First-principles data

Task: estimate the optB88-vdW result for CdHg2ZnS4 [No. 156].
Answer: computed minimum direct band gap 0.266 eV

Task: estimate the LC-ωPBE result for Mo substituting for W (Mo_{W}) in Sr2CoWO6 [No. 14] (on 1 of 4 sublattice sites).
Answer: total spin magnetic moment of the cell 12 Bohr magnetons and largest atomic spin magnetic moment 2.688 Bohr magnetons

Task: estimate the DFT-r2SCAN result for a (110)-oriented surface of ZrNb4Mn5 [No. 123] (film thickness 8.6 Å).
Answer: net spin moment 0.5 μ_B/atom

Q: What does DFT-r2SCAN give for a neutral Mn monovacancy (V_{Mn}) in Mn2AlSi [No. 123] (calculated in a cell of 32 atoms) (remark: doubtful: the cells may be in different spin or electronic states, so their differences needn't come from the stated change)?
A: The total spin magnetic moment of the cell is 23.51 Bohr magnetons and the largest atomic spin magnetic moment is 2.885 Bohr magnetons.

Q: What does DFT-PBEsol give for the (101) surface of Ti4CoGe3 [I4/mcm] (11.0 Å film)?
A: The computed electronic band gap is 0.0 eV.

Q: What does DFT (LDA) give for the (11-20) surface of Mn2AuN [R-3m] (8.6 Å film)?
A: The vacuum work function is 4.7 eV.

Task: estimate the DFT-PBEsol result for a (001)-oriented surface of BaPd4Ge4 [No. 87] (film thickness 9.5 Å).
Answer: vacuum work function 4.7 eV

Task: estimate the rev-vdW-DF2 result for Rh3In2S2 shandite.
Answer: average DOS within approximately ±0.4 eV of the Fermi level 0.465 states/eV per atom